Simulation summary

1. Rb₃HCl₂, (11-20) film, roughly 9 Å in thickness, a {110} face of the cubic parent, outermost rubidium substituted with cesium: HSE06 hybrid DFT calculated smallest direct gap 3.579 eV
2. intermetallic PtNi₃Cu₂Al₄ (P3m1): GGA-PBEsol energy of formation -0.44 eV/atom
3. intermetallic FeCo₃Al₂ (P4/mmm), neutral cobalt-site vacancy (V_Co) (14-fold site), supercell size: 24 atoms: r2SCAN meta-GGA (remark: doubtful) density of states within about 0.4 eV of the Fermi level 0.299 states/eV per atom, spin polarisation near the Fermi level 2.53 %, net spin moment of the cell 19.44 μB, largest spin moment on one atom 3.064 μB
4. intermetallic PdAu(100) slab (Pmma), 4.7 Å thick film: r2SCAN+SOC (remark: doubtful: it includes the strain energy of another functional's geometry) surface energy 1.24 J/m2